r²SCAN predicts that brittle cleavage along a (10-10) sheet of Mg solutes occupying Al lattice sites in AlN (space group P6₃mc) (wurtzite, 1.62 Mg atoms/nm² (1 per 4 primitive surface cells), charge-neutral supercell, cleaved across an interlayer spacing of 1.79 Å, both faces terminated by Al and N) (remark: not checked against measurements; may depend on the slab's thickness) has a segregation energy per Mg atom from the bulk to the relaxed fracture surface (negative for an embrittler) of -1.80 eV, a relative change in relaxed W_sep vs. the pure crystal of -9.6 % and an ideal work of separation to form two relaxed surfaces of 4.38 J m-2. PBEsol predicts that Pca21-phase ZrO₂ doped with 12.5% Al and 6.25% Ge (cation-site basis) and containing 3.12% compensating O vacancies (O-site basis) (σ = 0, single SQS configuration, Zr₂₆Al₄Ge₂O₆₂) (remark: the cell is held, and may deform if free) has a mean static dielectric constant at fixed strain of 28.0, a static dielectric tensor component ε11 at fixed strain, with 1 along the long axis a of 20.3, an ε22^S (static) of 30.9 and a static dielectric tensor component ε33 at fixed strain, with 3 along the polar axis c of 32.8. rev-vdW-DF2 gives MoO₂I adsorbed on the Mo(110) surface precovered with 10.7 × 10^14 O atoms/cm² (surface cell area 1.12 nm²) (remark: the layer rearranges into a higher form than its reference, and a lower one may exist; the layer has a lower arrangement that the search missed) a Bader charge on the adsorbate (net) of -1.30 e, a ΔΦ (after minus before adsorption) of -0.39 eV and a maximum harmonic vibrational wavenumber of the adsorbate of 550 cm⁻¹. r2SCAN ΔSCF on r2SCAN+rVV10 geometries gives an N atom (bonded to 2 C, and to Si of the surface) of intact adsorbed pyridine on clean NiSi(010) surface (indexed in Pnma with b as the shortest axis) (at a coverage of 0.89/nm²) (remark: not checked against measurements; the thin slab distorts; the surface is metastable, as it has a lower form) a core-level N 1s binding-energy shift (relative to N bonded to 2 C in gaseous pyridine, after adding the adsorbate-free surface's work function) of -0.98 eV, an initial-state part of the N 1s shift (relative to N bonded to 2 C in gaseous pyridine, after adding the adsorbate-free surface's work function) of 2.20 eV and a final-state (screening) part of the N 1s shift (relative to N bonded to 2 C in gaseous pyridine, after adding the adsorbate-free surface's work function) of -3.18 eV. r²SCAN predicts that B on Ga's site next to F on N's site in wurtzite GaN (space group P63mc) (charge +2, Cs symmetry, local vibrational mode: the 8th highest of 9, in a phonon gap) (remark: its lab check passed, but had no case like this) has a harm. freq. of 425 cm⁻¹ and a harmonic wavenumber ν̃ after ¹¹B → ¹⁰B isotope substitution of the defect boron atom of 428 cm⁻¹. CCSD(T)//ωB97X-D3(BJ) gives the gas-phase dissociative ionization e⁻ + GaHMeCl → GaHMe + Cl⁺ + 2 e⁻ (remark: not checked against measurements) a 0 K thermochemical threshold energy of 17.56 eV. RPBE//r2SCAN+rVV10 predicts that the ligand transfer F* + HCl → Cl* + HF, which hands Cl to a top Al atom (originally bonded to 2 O and 2 F) on amorphous Al₂O₃ with 7.2×10¹⁴ F atoms/cm² (1.11 nm² surface cell) (remark: not checked against measurements; one patch of a glass that a learned potential made; the surface is metastable, as it has a lower form) has an energy of adsorption before the reaction step (negative if bound) of -0.20 eV, a reaction energy from the separated reactants to the separated products of 0.29 eV, a reaction energy to the adsorbed products, referenced to the separated reactants, excluding desorption of 0.19 eV and a desorption energy of the gaseous reaction product of 0.09 eV. LDA on r2SCAN+rVV10 geometries predicts that the Mo(110)/wz-Al₀.₆₇Sc₀.₃₃N(0001)/Mo(110) heterostructure under short-circuit conditions (thickness 6 cation layers, zigzag-chain ordering of the minority cation, bcc-Mo strained to the film's in-plane lattice, single domain, abrupt interfaces) (remark: not checked against measurements; the film is so thin that its interfaces distort its middle) has an out-of-plane internal field E_int in the film (positive if parallel to the polarization) of 3.6 MV/cm.